Computed values

Q: What does HSE06 give for Pt5Sn in P-62m?
A: The ΔE_f is -0.30 eV atom⁻¹.